With G0W0@ωB97X-D3(BJ)//ωB97X-D3(BJ), we obtain for gaseous InH(NEtMe) (name: (ethylmethylamido)hydridoindium) (remark: not checked against measurements) an ionization energy of occupied level 7, counted from the highest, degenerate levels grouped of 12.6 eV, an ionization energy of occupied level 8, counted from the highest, degenerate levels grouped of 13.1 eV, an ionization energy of occupied level 9, counted from the highest, degenerate levels grouped of 13.3 eV, an ionization energy of occupied level 10, counted from the highest, degenerate levels grouped of 14.3 eV, an ionization energy of occupied level 11, counted from the highest, degenerate levels grouped of 15.3 eV and an ionization energy of occupied level 12, counted from the highest, degenerate levels grouped of 15.7 eV.

Calculations on gaseous IMe (name: 1,3-dimethylimidazol-2-ylidene) with G0W0@ωB97X-D3(BJ)//ωB97X-D3(BJ) yield an ionization energy of occupied level 7, counted from the highest, degenerate levels grouped of 14.6 eV, an ionization energy of occupied level 8, counted from the highest, degenerate levels grouped of 15.0 eV, an ionization energy of occupied level 9, counted from the highest, degenerate levels grouped of 15.4 eV, an ionization energy of occupied level 10, counted from the highest, degenerate levels grouped of 15.7 eV, an ionization energy of occupied level 11, counted from the highest, degenerate levels grouped of 15.9 eV and an ionization energy of occupied level 12, counted from the highest, degenerate levels grouped of 17.4 eV.

Calculations on gaseous MnH(CO)5 (name: pentacarbonylhydridomanganese) with G0W0@ωB97X-D3(BJ)//ωB97X-D3(BJ) (remark: not checked against measurements) yield an ionization energy of occupied level 7, counted from the highest, degenerate levels grouped of 16.0 eV, an ionization energy of occupied level 8, counted from the highest, degenerate levels grouped of 16.5 eV, an ionization energy of occupied level 9, counted from the highest, degenerate levels grouped of 17.3 eV, an ionization energy of occupied level 10, counted from the highest, degenerate levels grouped of 19.1 eV, an ionization energy of occupied level 11, counted from the highest, degenerate levels grouped of 20.0 eV and an ionization energy of occupied level 12, counted from the highest, degenerate levels grouped of 35.1 eV.

Calculations on gaseous GaCl(OH) (name: chloro(hydroxo)gallium) with G0W0@ωB97X-D3(BJ)//ωB97X-D3(BJ) (remark: not checked against measurements) yield an ionization energy of occupied level 7, counted from the highest, degenerate levels grouped of 14.5 eV, an ionization energy of occupied level 8, counted from the highest, degenerate levels grouped of 17.1 eV, an ionization energy of occupied level 9, counted from the highest, degenerate levels grouped of 24.6 eV, an ionization energy of occupied level 10, counted from the highest, degenerate levels grouped of 24.9 eV, an ionization energy of occupied level 11, counted from the highest, degenerate levels grouped of 27.2 eV and an ionization energy of occupied level 12, counted from the highest, degenerate levels grouped of 27.3 eV.